Computed values

Within PBEsol, a neutral Nd vacancy in Nd4MgIr (space group F-43m) (Nd-rich) is found to have a formation enthalpy of 1.93 eV.

A neutral vacancy on the copper sublattice (V_Cu) in CuCdAlTe3 (space group Cm) (copper-rich environment) was studied in r2SCAN+rVV10, where its formation enthalpy equals 0.13 eV.

A neutral vacancy on the mercury sublattice (V_Hg) in ordered Mg0.5Hg0.5Te (space group R3m) (mercury-rich environment) was studied in r²SCAN, where its formation enthalpy equals 1.83 eV.

A neutral vacancy on the silver sublattice (V_Ag) in Ba4Ag4Si2Te9 (space group Pbam) (silver-rich environment) was studied in r²SCAN, where its formation enthalpy equals 0.03 eV.

A neutral vacancy on the nickel sublattice (V_Ni) in Ni2Mn3O8 (space group R-3m) (nickel-rich environment) was studied in r2SCAN+U, where its formation enthalpy equals 4.64 eV.

Within r²SCAN, a neutral vacancy on the calcium sublattice (V_Ca) in Ca5Pd2Sb (space group I4/mcm) (calcium-rich environment) is found to have a formation enthalpy of 0.97 eV.

A neutral vacancy on the aluminum sublattice (V_Al) in AlGeSe (space group R-3m) (aluminum-rich environment) was studied in r²SCAN, where its formation enthalpy equals 2.05 eV.

Within r²SCAN, a neutral vacancy on the indium sublattice (V_In) in Y2InN (space group P63/mmc) (indium-rich environment) is found to have a formation enthalpy of 2.11 eV.

Within r²SCAN, a neutral vacancy on the nitrogen sublattice (V_N) in Ca2FeN2 (space group C2/m) (nitrogen-rich environment) is found to have a formation enthalpy of 2.79 eV.

Within r²SCAN, a neutral Pt vacancy in Lu7Pt3 (space group P63mc) (Pt-rich) is found to have a formation enthalpy of 3.51 eV.

Within r2SCAN+rVV10, a neutral vacancy on the tellurium sublattice (V_Te) in Cu2CdSnTe4 (space group I-42m) (tellurium-rich environment) is found to have a formation enthalpy of 1.86 eV.

Within r2SCAN+U, a neutral O vacancy in MgFe2O(PO4)2 (space group Pnma) (O-rich) is found to have a formation enthalpy of 3.11 eV.

A neutral vacancy on the carbon sublattice (v_C) in vanadium aluminium carbide MAX phase (space group P63/mmc) (carbon-rich environment) was studied in r²SCAN, where its formation enthalpy equals 2.54 eV.

A neutral O vacancy in Bi4O7 (space group P-1) (O-rich) was studied in r²SCAN, where its formation enthalpy equals 0.91 eV.

A neutral vacancy on the niobium sublattice (V_Nb) in NbPt3 (space group I4/mmm) (niobium-rich environment) was studied in r²SCAN, where its formation enthalpy equals 3.35 eV.

Within r²SCAN, a neutral In vacancy in Au2InGa (space group P21/m) (In-rich) is found to have a formation enthalpy of 1.19 eV.